Calculated properties

compound & symmetry & system & theory & result \\
\hline
RaAg2SiS4 & I222 & on the lattice of RaAg2SiSe4 & mBEEF & computed E$_{gap}$ 1.62 eV \\
C$_{6}$H$_{14}$Se$_{5}$ & C2 & at 3 gigapascals & rVV10 & m$_{e}$* 0.85 m_e \\
AlAu$_{3}$Mn$_{2}$ & P4mm & - & PBEsol & formation energy per atom -0.07 eV/atom \\
SrHOCl & P6$_{3}$mc & (11$\bar{2}$0) in-plane biaxial strain of +2.25% & MS-PBEl & computed minimum direct band gap 5.605 eV \\